Calculations on a neutral Nb-on-Mo antisite (site 3 of 3) in NbMo3S8 [Pmm2] (24-atom cell, from the pure elements) with PBE+D3(BJ) yield a formation energy E$_{f}$ of -0.43 eV.
Calculations on MnZnTe$_{2}$ [#164] with PBE (remark: without LO-TO splitting) yield a highest optical phonon frequency at Γ of 160 cm-1.